First-principles data

Within MACE-MPA-0 (machine-learned potential), trigonal VMoTe2 in P-3m1, #164 is found to have a volume per atom of 21.6 Å^3/atom.